DFT results

We ran HSE06 on an N atom (bonded to 3 Ga at 1.85 Å; 0.0 Å from the defect's centre; 0.8 Å into the GaN from the interface) at an N dangling bond (backed by three Ga) (charge -1; 0.8 Å into the GaN from the interface) in a stack of SiO2 on GaN(1-100) (remark: one small model of the interface) and found that its IAO partial charge on N in the ground state is -0.92 e.